Simulation summary

At the r2SCAN meta-GGA level, LuCd (R-3m) shows a V/N of 24.3 Å³/atom.
At the r2SCAN meta-GGA level, Mo2ZnC (P-6m2) shows an electrical resistivity at 300 K of 37.9 μΩ·cm.
According to HSE06 hybrid DFT, MoIr3 (P6_3/mmc) (+1.5% biaxial strain in the (0001) plane, other dimensions held) has a density of states within about 0.2 eV of the Fermi energy of 0.433 states/eV per atom, a strain energy of 17.64 meV/atom and an average in-plane stress (tensile positive) of 12.68 GPa.
According to Stillinger-Weber (force field), CdHg3SeTe3 (Amm2) (remark: without LO-TO splitting) has an ω_max(Γ) of 225 cm-1.